Calculated properties

HSE06 run on cubic In2O3, B in an interstitial position, in the lowest form on its migration path (remark: a rival form or path lies close; not checked against measurements) finished: defect relaxation volume in charge state +3 at E_F = E_VBM = 15.6 Å3, relaxation volume of the defect with charge +3, electron chemical potential at the CBM = 33.4 Å3
transition-state theory on ωB97M-V//r²SCAN+rVV10 run on H-covered Ge(110), reaction SiH2Cl2(g) + H* → SiH2Cl* + HCl(g) (exchange with a surface group; the two bonds swap partners) at a surface Ge atom, 1.36 nm² cell (remark: not checked against measurements) finished: log10 of the gas-surface reaction rate in s⁻¹ per free site at a reactant gas pressure of 1 Torr and 300 °C = -17.2, log10 of the gas-surface reaction rate in s⁻¹ per free site at a reactant gas pressure of 1 Torr and 400 °C = -14.3, log10 of the gas-surface reaction rate in s⁻¹ per free site at a reactant gas pressure of 1 Torr and 500 °C = -12.1, log₁₀ of the first-order rate constant for reaction from the adsorbed state, in s⁻¹, at 300 °C = -8.8, log₁₀ of the first-order rate constant for reaction from the adsorbed state, in s⁻¹, at 400 °C = -5.6, log₁₀ of the first-order rate constant for reaction from the adsorbed state, in s⁻¹, at 500 °C = -3.3
r2SCAN run on amorphous In-Ga oxide (In:Ga = 1:5), O atom (bonded to 1 In and 2 Ga; 3.17 Å from the defect) at an O vacancy (charge 0; the missing O was bonded to 3 Ga; nearest metals Ga at 1.5 Å, Ga at 1.8 Å, Ga at 2.1 Å, Ga at 3.2 Å and Ga at 3.5 Å) (remark: such values missed their lab check; a learned potential made the glass) finished: ¹⁷O QCC (C_Q) = 5.11 MHz, asymmetry parameter η of the electric field gradient tensor = 0.37
r2SCAN run on CuAu-I ordered InGaAs2, antisite In on the As sublattice, net spin 1 μB at charge +1 and 0 μB at charge 0 (remark: such values missed their lab check) finished: ħΩ (charge +1, +1/0 configuration coordinate) = 8 meV, reorganisation energy λ for q = 0, starting at the q = +1 equilibrium geometry = 0.18 eV, dimensionless Huang–Rhys coupling constant S for the defect relaxing in charge state 0 from its charge +1 geometry = 18, ħΩ (charge 0, +1/0 configuration coordinate) = 9 meV
r2SCAN run on amorphous In-Ga-O with In:Ga = 3:1, O atom (neighbours Ga at 1.91 Å (which has 5 O), Ga at 1.93 Å (5 O), In at 2.13 Å (5 O); 3.03 Å from the defect) at an O vacancy (charge 0; the missing O was bonded to 1 In and 2 Ga; nearest metals Ga at 2.0 Å, In at 2.0 Å, Ga at 2.7 Å, Ga at 3.2 Å and In at 3.5 Å) (remark: such values missed their lab check; a learned potential made the glass) finished: ¹⁷O QCC (C_Q) = 3.58 MHz, asymmetry parameter η of the electric field gradient tensor = 0.63
transition-state theory on optB88-vdW//r²SCAN+rVV10 run on bare Mo(110), reaction Ru(tmm)(CO)3 → C7H5O3Ru* + H* (by C-H scission; Ru(tmm)(CO)3 = tricarbonyl(trimethylenemethane)ruthenium) at a full inhibitor layer of acetic acid (bound by AcOH → C2H3O* + O* + ½ H2; 3.9 per nm²), less one molecule per cell,, 1.54 nm² cell, gas at 10 Pa (remark: not checked against measurements; no path to this product was searched; with estimated vibrations) finished: decadic logarithm of the reverse reaction rate constant, k in s⁻¹, at 250 °C = 4.4
HSE06 ΔSCF run on amorphous InGaZnO4 capped with amorphous SiO2 (model no. 2), O atom (bonded to 2 Si at 1.67 to 1.73 Å and 1 In at 2.26 Å; 5.1 Å from the defect's centre; 1.8 Å into the amorphous SiO2 from the interface) at an O vacancy (charge 0; 0.4 Å into the amorphous SiO2 from the interface) in a stack (remark: atoms' shifts narrowly missed their lab check; one small model of the interface; includes a wider rearrangement of the stack) finished: ΔBE (O 1s, same atom, with defect minus without) = 0.72 eV
transition-state theory on r²SCAN+rVV10 run on amorphous Ta2O5 surface bearing 4.7 OH groups per nm², reaction O-H* + HfCpCl3 → O-Hf(C5H5)Cl2* + HCl (HfCpCl3 = trichloro(cyclopentadienyl)hafnium), 1.27 nm² cell, gas at 10 Pa (remark: this method missed its lab check on sticking probabilities; includes a surface proton's move; one patch of a glass that a learned potential made; other bonds change too; the slab has a lower form; with estimated vibrations) finished: log10(r_net / s⁻¹) per site at 150 °C, competing reactions neglected = 2.2, log10(r_net / s⁻¹) per site at 250 °C, competing reactions neglected = 3.9, log10(r_net / s⁻¹) per site at 350 °C, competing reactions neglected = 4.0, log10(r_net / s⁻¹) per site at 450 °C, competing reactions neglected = 4.0
r²SCAN with semicore states run on amorphous InGaZnO4 of low density (5.24 g/cm³), O atom (bonded to 1 Ga and 2 Zn at 1.83 to 2.01 Å), defect-free, quenched sample 5 (remark: such values missed their lab check; a learned potential made the glass) finished: ¹⁷O QCC (C_Q) = -4.59 MHz
r²SCAN on r²SCAN+rVV10 geometries run on bare AlN(10-10), Al atom (bonded to 3 C, and to N of the surface) of intact adsorbed AlMe3, coverage 1.08 per nm² (remark: at best metastable, as a reacted form is lower) finished: ground-state q_Bader(Al) = 2.31 e, net Bader charge of the core-ionized aluminum atom, core-hole charge included = 2.38 e, Bader electrons gained by the adsorbate upon core-hole creation (overestimates the charge transfer) = 0.26
r²SCAN + T-matrix and Boltzmann transport run on wurtzite GaN in P63mc, substitutional F on the N site, charge +2, no free-carrier scattering, 1e20 defects/cm³ (remark: this method missed its lab check on dopants that give free carriers; the defect's scattering is probably a little low) finished: κ_lat perpendicular to c at 300 K = 120 W/m·K, phonon thermal conductivity parallel to the c-axis at T = 300 K = 113 W/m·K
ωB97M-V/C-PCM//B3LYP-D4 run on Si–Si bond-breaking reaction between water and SiH2(OH)-Si(GeH3)3 (a cluster representing SiGe) under aqueous conditions, 3 further explicit waters, in pure water, direct path with no adduct (remark: this method missed its lab check) finished: free energy of the pre-reaction complex with respect to the isolated reactants at 25 °C = 26.6 kJ mol⁻¹, Gibbs energy of the first transition state relative to the separated reactants (Si-O forms, Si-Si breaks and 2 H transfers, 25 °C) = 93.6 kJ/mol, ΔG of the intermediate vs. separated reactants (bond broken, new group bound to the center, 25 °C) = 64.5 kJ mol⁻¹, Gibbs free energy change from the separated reactants to the product complex at 25 °C = -65.3 kJ mol⁻¹